* tetragonal KMgAs (potassium magnesium arsenide) in #129: an optimally tuned hybrid (PBE-based) tuned SR EXX fraction 32.5 %, spatial spread of the Wannier orbital on which the hybrid functional is tuned 3.13 Å²
* AlBr2F in Cmc21: DFT (r2SCAN) E_form -2.06 eV/atom
* cubic Zr-Cu-In compound ZrCu4In in #216: DFT (r2SCAN) total magnetic moment per atom 0.00 μ_B/atom
* orthorhombic CaZn2O3 (calcium zinc oxide) in #31: DFT (r2SCAN) me* 0.32 m0